First-principles data

With r2SCAN+U+rVV10, we obtain for Hg2MnBr6 (P-31m, trigonal) a ρ_calc of 6.04 g/cm^3 and an energy above the lowest-energy combination of other phases of 19 meV per atom.